Computed values

At the rVV10 level, a 2D sheet of In₃SeF₇ (P3m1) (1-layer-thick film) (remark: doubtful) shows a valence band maximum below the vacuum level of 7.58 eV.